Simulation summary

rhombohedral BS in R-3m, no. 166 / HSE06 / calculated lowest direct bandgap 4.51 eV / ρ 2.22 g/cm^3 / E_compound − E_competing phases 11 meV/atom
trigonal Ti2Os in P-3m1, no. 164, (01-11) facet / r2SCAN / E_surf 2.41 J m-2
HfRuTe4 in Pnma, (001) surface / r2SCAN+rVV10 / E_vac − EF 4.84 eV
tetragonal Au3GeTe4 in I-42m, no. 121 / r2SCAN+rVV10 / ρ 8.20 g/cm^3 / E_compound − E_competing phases 83 meV/atom / cohesive energy of the solid 3.19 eV/atom / Fermi-level density of states 0.43 per eV per atom
monoclinic Ca2Y6Th2Sc2C15 in P2/m, no. 10 / PBEsol / heat of formation -0.27 eV/atom
orthorhombic ScNi4Si in Cmmm, no. 65, (021) facet, without spin polarization / PBEsol / E_surf 2.37 J m-2
Bi2CrGeO8 in P21/m / r2SCAN / heat of formation -1.63 eV/atom
cubic HfPt2 in Fm-3m, no. 225 / r2SCAN / heat of formation -0.80 eV/atom